Calculated properties

1. gaseous RhCp(CO)(SMe2)⁺, cation of: carbonyl(cyclopentadienyl)(dimethyl sulfide)rhodium: ωB97M-V//ωB97X-D3(BJ) spin multiplicity of the ground state 2
2. gaseous OsCl4, name: osmium tetrachloride: ωB97M-V//ωB97X-D3(BJ) (remark: a ground state's spin is unsure) spin multiplicity of the ground state 5
3. gaseous Cu(hfac)2(SMe2), hfac: hexafluoroacetylacetonato: ωB97M-V//PBE0-D3(BJ) ground-state spin multiplicity 2
4. gaseous VCp2⁺, cation of: bis(cyclopentadienyl)vanadium: ωB97M-V//ωB97X-D3(BJ) spin multiplicity of the ground state 3
5. gaseous Nb(OEt)2⁺, cation of: diethoxoniobium: ωB97M-V//ωB97X-D3(BJ) spin multiplicity of the ground state 3
6. gaseous Ru(cyclo[C(CHCH3)CHCHCHCHCH])(chd), chd: 1,3-cyclohexadiene: ωB97M-V//ωB97X-D3(BJ) ground-state spin multiplicity 2
7. gaseous Si(NHMe), name: (methylamido)silicon: ωB97M-V//ωB97X-D3(BJ) spin multiplicity of the ground state 2
8. gaseous VH2⁻, anion of: vanadium dihydride: ωB97M-V//ωB97X-D3(BJ) spin multiplicity of the ground state 5
9. gaseous ScCl2: ωB97M-V//ωB97X-D3(BJ) ground-state spin multiplicity 2
10. gaseous CrCl: ωB97M-V//PBE0-D3(BJ) ground-state spin multiplicity 6
11. gaseous HfCl3(NH3)⁺, cation of: amminetrichlorohafnium: ωB97M-V//ωB97X-D3(BJ) spin multiplicity of the ground state 1
12. gaseous Nb(NtBu)Br, name: bromo(tert-butylimido)niobium: ωB97M-V//ωB97X-D3(BJ) spin multiplicity of the ground state 3
13. gaseous SnH(NMe2)2⁺, cation of: bis(dimethylamido)hydridotin: ωB97M-V//ωB97X-D3(BJ) spin multiplicity of the ground state 1
14. gaseous OsI4, name: osmium tetraiodide: ωB97M-V//ωB97X-D3(BJ) spin multiplicity of the ground state 1
15. gaseous Ti(NH2)2, name: diamidotitanium: ωB97M-V//ωB97X-D3(BJ) spin multiplicity of the ground state 3
16. gaseous C2H⁺, cation of: ethynyl radical: ωB97M-V//ωB97X-D3(BJ) spin multiplicity of the ground state 3
17. gaseous VPhCl3: ωB97M-V//PBE0-D3(BJ) ground-state spin multiplicity 2
18. gaseous Ge(OEt)2: ωB97M-V//PBE0-D3(BJ) ground-state spin multiplicity 1
19. gaseous RuBr4, name: ruthenium tetrabromide: ωB97M-V//ωB97X-D3(BJ) spin multiplicity of the ground state 1
20. gaseous Ir(dmamp)3, dmamp: 1-dimethylamino-2-methyl-2-propoxo: ωB97M-V//PBE0-D3(BJ) ground-state spin multiplicity 1
21. gaseous Ga(CF3)2⁻, anion of: bis(trifluoromethyl)gallium: ωB97M-V//ωB97X-D3(BJ) spin multiplicity of the ground state 1
22. gaseous CrF4⁻, anion of: chromium tetrafluoride: ωB97M-V//ωB97X-D3(BJ) spin multiplicity of the ground state 4
23. gaseous RuH2(CO)2⁺, rearranged, cation of: dicarbonyldihydridoruthenium: ωB97M-V//ωB97X-D3(BJ) spin multiplicity of the ground state 2
24. gaseous Ir(NMe2), name: (dimethylamido)iridium: ωB97M-V//ωB97X-D3(BJ) spin multiplicity of the ground state 3
25. gaseous BN, name: boron mononitride: ωB97M-V//ωB97X-D3(BJ) spin multiplicity of the ground state 3
26. gaseous CdMe⁻, anion of: methylcadmium: ωB97M-V//ωB97X-D3(BJ) spin multiplicity of the ground state 1
27. gaseous Rh(PF3)3⁺, cation of: tris(trifluorophosphine)rhodium: ωB97M-V//ωB97X-D3(BJ) spin multiplicity of the ground state 1
28. gaseous GeH(NMe2)2⁺, cation of: bis(dimethylamido)hydridogermanium: ωB97M-V//ωB97X-D3(BJ) spin multiplicity of the ground state 1
29. gaseous GaMe(Me-amd)⁻, anion of: (N,N'-dimethylacetamidinato)(methyl)gallium: ωB97M-V//ωB97X-D3(BJ) spin multiplicity of the ground state 1
30. gaseous IrF3⁻, anion of: iridium trifluoride: ωB97M-V//ωB97X-D3(BJ) (remark: a ground state's spin is unsure) spin multiplicity of the ground state 4
31. gaseous Ge(SiH3)2, name: bis(silyl)germanium: ωB97M-V//ωB97X-D3(BJ) spin multiplicity of the ground state 1
32. gaseous MnOF⁻, anion of: fluorooxomanganese: ωB97M-V//ωB97X-D3(BJ) spin multiplicity of the ground state 6